DD-PBE0 predicts that oxygen vacancy in amorphous mixed Ga–Zn oxide, metal ratio Ga:Zn = 1:5 (number of atoms: 150, sample index: 1, Fermi level: CBM, reference: ½O₂) (remark: a learned potential made the glass; not checked against measurements) has a sum of the lowest formation energy and the long-range migration barrier, charge +2 of 5.20 eV.
r2SCAN meta-GGA predicts that hydrogen interstitial in melt-quenched amorphous InGaZnO₄ (3 K/ps) (number of atoms: 168, sample index: 4, Fermi level: CBM, reference: ½H₂) (remark: a learned potential made the glass; the activation energy is too high, to judge by measurements) has a sum of the lowest formation energy and the long-range migration barrier, charge +1 of 0.13 eV.
HSE06 (relaxed in HSE06) predicts that interstitial H in amorphous In-Ga oxide (In:Ga = 1:1) (180-atom sample no. 2, Fermi level at the conduction band minimum, against ½H2) (remark: a learned potential made the glass; the activation energy is too high, to judge by measurements; the highest saddle's energy is only estimated) has a sum of the lowest formation energy and the long-range migration barrier, charge +1 of 0.31 eV.
HISS gives interstitial H in amorphous In-Zn oxide (In:Zn = 1:5) (150-atom sample no. 1, Fermi level at the conduction band minimum, against ½H2) (remark: a learned potential made the glass; the activation energy is too high, to judge by measurements) a sum of the lowest formation energy and the long-range migration barrier, charge +1 of 0.52 eV.
HSE06 (relaxed in HSE06) gives vacant O site in amorphous In–Ga–Zn oxide (In:Ga:Zn = 10:1:1) (number of atoms: 177, sample index: 2, Fermi level: CBM, reference: ½O₂) (remark: a learned potential made the glass; not checked against measurements) a sum of the lowest formation energy and the long-range migration barrier, charge +2 of 2.46 eV.
HSE06 hybrid DFT predicts that H at an interstitial site in amorphous In-Ga-Zn oxide (In:Ga:Zn = 2:1:3 at. ratio) (number of atoms: 162, sample index: 1, Fermi level: CBM, reference: ½H₂) (remark: a learned potential made the glass; the activation energy is too high, to judge by measurements) has a sum of the lowest formation energy and the long-range migration barrier, charge +1 of 0.11 eV.
HSE06 (relaxed in HSE06) predicts that H at an interstitial site in amorphous In-Ga-Zn oxide (In:Ga:Zn = 4:1:1 at. ratio) (number of atoms: 174, sample index: 1, Fermi level: CBM, reference: ½H₂) (remark: a learned potential made the glass; the activation energy is too high, to judge by measurements) has a sum of the lowest formation energy and the long-range migration barrier, charge +1 of -0.01 eV.
HSE06 hybrid DFT predicts that H at an interstitial site in amorphous In-Ga-Zn oxide (In:Ga:Zn = 1:4:1 at. ratio) (averaged over samples, Fermi level at E_C, chemical potential from ½H₂) (remark: a learned potential made the glass; the activation energy is too high, to judge by measurements) has a sum of the lowest formation energy and the long-range migration barrier, charge +1 of 0.77 eV.
DD-PBE0 gives vacant O site in amorphous In–Ga–Zn oxide (In:Ga:Zn = 3:2:1) (number of atoms: 174, sample index: 7, Fermi level: CBM, reference: ½O₂) (remark: a learned potential made the glass; not checked against measurements) a sum of the lowest formation energy and the long-range migration barrier, charge +2 of 4.06 eV.
DD-PBE0 gives vacant O site in amorphous In–Ga–Zn oxide (In:Ga:Zn = 1:3:6) (number of atoms: 154, sample index: 8, Fermi level: CBM, reference: ½O₂) (remark: a learned potential made the glass; not checked against measurements) a sum of the lowest formation energy and the long-range migration barrier, charge +2 of 4.65 eV.
r2SCAN meta-GGA gives oxygen vacancy in amorphous mixed In–Ga oxide, metal ratio In:Ga = 2:1 (averaged over samples, Fermi level at E_C, chemical potential from ½O₂) (remark: a learned potential made the glass; not checked against measurements) a sum of the lowest formation energy and the long-range migration barrier, charge +2 of 2.58 eV.
DD-PBE0 predicts that vacant O site in amorphous In–Ga–Zn oxide (In:Ga:Zn = 1:3:2) (number of atoms: 168, sample index: 3, Fermi level: CBM, reference: ½O₂) (remark: a learned potential made the glass; not checked against measurements; the highest saddle's energy is only estimated) has a sum of the lowest formation energy and the long-range migration barrier, charge +2 of 5.24 eV.